1. C6 Ca2 Pd1 in No. 166: r²SCAN V/N 13.9 Å3/atom
2. Ag32 N15 O16 S8 Sb1 in No. 1: r²SCAN net magnetic moment μ 0.00 μB/atom
3. Al3 Ga1 H24 Mg4 Na4 in No. 163: HSE06 theoretical SOC-corrected band gap 4.08 eV
4. In4AlN5 in P21: r²SCAN V/N 14.4 Å3/atom
5. chalcopyrite MgGeP₂, substitutional Li on the Mg site: the study of a defect (r²SCAN, against HSE06's band edges, with one trapped carrier's self-interaction removed) formation energy of the defect with the Fermi level at mid-gap, under growth conditions that favour it 0.71 eV
6. C2 Hf1 Ta1 in No. 129: r²SCAN theoretical bandgap energy 0.00 eV
7. Au4 Os1 Pd11 Sn16 in No. 164: r²SCAN net magnetic moment μ 0.00 μB/atom
8. Be2 C2 Si1 in No. 137, (001) surface plane: r²SCAN surface energy per unit area 1.74 J/m^2
9. Cs1 F12 Rb3 V4 in No. 194: r²SCAN+U max. atomic moment 2.23 Bohr magnetons, μ_0M_s 0.00 T, lowest energy among non-FM spin configurations, referenced to FM -104 meV per magnetic atom
10. Mg3BeTe4 in Pmn21, Cu on Mg's site: r²SCAN, against HSE06's band edges E_A − E_V for Cu 1.23 eV, depth of the defect's deepest level from the nearer band edge 1.23 eV
11. In2V3Cl8 in P63/mmc: r²SCAN+rVV10, for its lowest face surface energy 0.09 J/m^2
12. YFe2Co5B2 in Cmmm: r²SCAN heat of formation -0.24 eV per atom
13. Ce1 N4 Zr2 in No. 12: r²SCAN theoretical bandgap energy 0.34 eV
14. Ge1 Hf1 Ni1 in No. 216, (110) surface plane, no spin: r²SCAN+rVV10 surface energy per unit area 2.64 J/m^2
15. Hf6 N12 Sc5 in No. 12: r²SCAN compression modulus 221 GPa
16. Ca3 In2 Te4 in No. 164: r²SCAN net magnetic moment μ 0.00 μB/atom
17. Cd7 Pt3 in No. 44: r²SCAN shear modulus G 31 GPa, modulus of elasticity 82 GPa
18. Ac1 As2 Cu1 in No. 139, (105) surface plane: r²SCAN+rVV10 surface energy per unit area 1.02 J/m^2
19. O6 Rb1 Sc1 Zr2 in No. 162: r²SCAN relative area of the most exposed facet family in the Wulff construction 59 %, elongation of the Wulff shape 1, E_form (5 nm NP) -3.296 eV per atom
20. Zr5Ge4 in P1: r²SCAN ρ 6.92 g/cc, formation energy ΔE_cp relative to the most competing phases 86 meV per atom, energy of cohesion 5.72 eV per atom, DOS(E_F) 0.50 per eV per atom
21. ordered ZnSe₀.₇₅S₀.₂₅ in No. 215: HSE06 theoretical E_g^dir 2.50 eV, ρ 4.93 g/cc, formation energy ΔE_cp relative to the most competing phases 8 meV per atom
22. Fe1 In1 Mn2 Pd1 Rh3 in No. 31: r²SCAN ρ 9.80 g/cc, formation energy ΔE_cp relative to the most competing phases 46 meV per atom, energy of cohesion 4.66 eV per atom, DOS(E_F) 0.28 per eV per atom
23. Ca3 Cu1 Li8 N12 P3 Sr3 in No. 4: HSE06 V/N 12.3 Å3/atom
24. Cl1 O12 Sb4 Tl2 Y1 in No. 148: r²SCAN+rVV10 compression modulus 49 GPa
25. calcite-type CdCO₃: r²SCAN heat of formation -1.51 eV per atom [experiment: formation enthalpy -750.6 kJ/mol (otavite, 298 K)]
26. Ba2 Pd1 Rh1 in No. 8: r²SCAN ρ 6.71 g/cc, energy of cohesion 3.77 eV per atom, DOS(E_F) 0.32 per eV per atom
27. Co1 Fe4 Se4 in No. 87: r²SCAN heat of formation -0.30 eV per atom
28. Pt3 W1 in No. 8: r²SCAN V/N 15.2 Å3/atom
29. Ga1 Ni6 O8 in No. 225: r²SCAN heat of formation -1.19 eV per atom
30. B2 Hf1 Mg1 O6 in No. 148: r²SCAN V/N 9.8 Å3/atom
31. Cl1 K1 Xe34 in No. 187: rev-vdW-DF2 ρ 3.70 g/cc, formation energy ΔE_cp relative to the most competing phases 88 meV per atom
32. As2 Cs24 Sn7 Te23 in No. 1: HSEsol heat of formation -0.95 eV per atom